Experiment gives SiC (F-43m) a longitudinal speed of sound of 11.2 km/s (cubic) and a Debye temperature of 1200 K (3C). Experiment gives SiC (P63mc) a transverse speed of sound of 7.64 km/s (ceramic, pressureless sintered Enhanced Hexoloy, residual porosity, density 3.156 g/cm3, ultrasonic). According to CHGNet 0.3.0 (machine-learned potential), 3C-SiC (F-43m) has a longitudinal sound speed in the polycrystalline material of 9.364 km/s, a transverse elastic wave velocity in the polycrystal of 3.736 km/s and a Debye temperature derived from elastic moduli of 575.7 K.
According to PET-OMat-S+D3(BJ) (machine-learned potential), Ga5Sb3PAs (P1) has a longitudinal sound speed in the polycrystalline material of 4.436 km/s, a transverse elastic wave velocity in the polycrystal of 2.557 km/s and a Debye temperature derived from elastic moduli of 286.8 K.
When CdS (P63mc) is measured, the longitudinal speed of sound is 4.5 km/s (300 K) and the transverse speed of sound is 1.8 km/s (300 K). When CdS (wurtzite, P63mc) is measured, the Debye temperature is 219 K (0 K). According to DFT-PBE, hawleyite (CdS) has a longitudinal sound speed in the polycrystalline material of 4.097 km/s, a transverse elastic wave velocity in the polycrystal of 1.945 km/s and a Debye temperature derived from elastic moduli of 219.6 K.
According to PET-OMAD-S (machine-learned potential), In2GaAlSb3As (Cm) has a longitudinal sound speed in the polycrystalline material of 3.832 km/s, a transverse elastic wave velocity in the polycrystal of 2.075 km/s and a Debye temperature derived from elastic moduli of 221.9 K.
According to MACE-MPA-0 (machine-learned potential), InGa3PAs2Sb (Pm) has a longitudinal sound speed in the polycrystalline material of 4.163 km/s, a transverse elastic wave velocity in the polycrystal of 2.264 km/s and a Debye temperature derived from elastic moduli of 253.9 K.
At the DFT-PBE level, rock-salt CaS (Fm-3m) shows a longitudinal sound speed in the polycrystalline material of 6.534 km/s, a transverse elastic wave velocity in the polycrystal of 3.910 km/s and a Debye temperature derived from elastic moduli of 450.5 K.
According to AM05, RuGe (Pm-3m) has a longitudinal sound speed in the polycrystalline material of 5.804 km/s, a transverse elastic wave velocity in the polycrystal of 2.849 km/s and a Debye temperature derived from elastic moduli of 400.3 K.
At the DFT-PBEsol level, Cs2KRbS6 (Cm) shows a longitudinal sound speed in the polycrystalline material of 2.918 km/s, a transverse elastic wave velocity in the polycrystal of 1.626 km/s and a Debye temperature derived from elastic moduli of 173.0 K.